{"compound": "amorphous SiO₂ with an OH coverage of 4.1 nm⁻²", "system": "etch step (*O)SiF3 + HF(g) + NH3(g) → *OH + NH3(g) + SiF4(g) (HF breaking the last Si-O back bond, with NH3 as the proton's relay; once the site has reacted with 2 HF), site with one Si atom initially bonded to three F (1.56, 1.57, 1.57 Å) and one O (1.60 Å), 1.45 nm² surface cell", "method": "transition-state theory on rev-vdW-DF2//r2SCAN+rVV10", "remark": "r2SCAN+rVV10 missed its lab check on barriers; one patch of a glass that a learned potential made; one site of one small amorphous model; the products lie above the transition state; the surface is metastable, as it has a lower form", "log10 k (k in s⁻¹) at 25 °C, starting from an intermediate": 6.6, "log10 k (k in s⁻¹) at 250 °C, starting from an intermediate": 9.6, "log10 k (k in s⁻¹) at 600 °C, starting from an intermediate": 11.2}
{"compound": "clean AlAs(110)", "system": "reaction Be (adatom) + Al (top layer) → Be (top layer) + Al (adatom) (an adatom's exchange into the top layer), 1.36 nm² cell", "method": "transition-state theory on HSE06-D3(BJ)//r2SCAN+rVV10", "remark": "not checked against measurements", "log₁₀ of the first-order rate constant for barrier crossing at 400 °C, in s⁻¹": 8.7, "log₁₀ of the first-order rate constant for barrier crossing at 550 °C, in s⁻¹": 9.5, "log₁₀ of the first-order rate constant for barrier crossing at 700 °C, in s⁻¹": 10.0}